Calculated properties

compound; space group; functional; average plasma frequency [eV]
Zr2AlN; P63/mmc; r2SCAN, from the Fermi surface; 4.11
breithauptite (nickel antimonide); -; r2SCAN, from the Fermi surface; 6.46
Cu1 Si1 Ti1; Pnma; r2SCAN, from the Fermi surface; 2.66
L12 UIr3; -; r2SCAN, from the Fermi surface; 4.48